Computed values

1. amorphous InGaZnO4 (cooled at 3 K/ps), O vacancy holding one H (charge 0; as H on metal; the missing O was bonded to 2 In, 1 Ga and 1 Zn; nearest metals Zn at 1.9 Å, Ga at 1.9 Å, In at 2.0 Å, In at 2.4 Å and Zn at 3.2 Å): HSE06 hybrid DFT (remark: not checked against measurements; a learned potential made the glass; it may ionize in a larger cell) energy measured from the midpoint of the two neighbouring charge states' energies (never thermodynamically stable if positive) 0.65 eV